Q: What does r2SCAN-D4//ωB97X-D3(BJ) give for the reactant complex of the gas-phase abstraction In(CH3)3 + CH3 → In(CH2)(CH3)2 + CH4 (doublet) (remark: not checked against measurements)?
A: The H(298 K) − ΣH(free reactants, 298 K) is -21.6 kJ mol⁻¹.

Q: What does PW6B95-D3(BJ)//ωB97X-D3(BJ) give for the pre-reaction complex of the gas-phase insertion WOCl₄ + SiCl₂ → WO(SiCl₃)Cl₃ (S = 0) (remark: not checked against measurements)?
A: The H(298 K) − ΣH(free reactants, 298 K) is -40.7 kJ mol⁻¹.